Calculated properties

ordered Mg0.5Zn0.5S (space group P3m1) by AFQMC => atomization energy per atom 3.581 eV per atom
BaSrSTe (space group R3m) by AFQMC => atomization energy per atom 4.441 eV per atom
KBaP (space group F-43m) by AFQMC => atomization energy per atom 2.904 eV per atom
carbon dioxide (CO2) (space group P6222) by AFQMC => atomization energy per atom 4.955 eV per atom
antiferroelectric potassium cyanide by AFQMC => atomization energy per atom 4.838 eV per atom
tetragonal CHN by AFQMC => atomization energy per atom 4.651 eV per atom
KBaBi (space group F-43m) by AFQMC => atomization energy per atom 2.639 eV per atom
BaAs (space group P-6m2) by AFQMC => atomization energy per atom 3.618 eV per atom
SrH2S2 (space group P-3m1) by AFQMC => atomization energy per atom 3.562 eV per atom
InAlSbAs (space group P3m1) by AFQMC => atomization energy per atom 3.319 eV per atom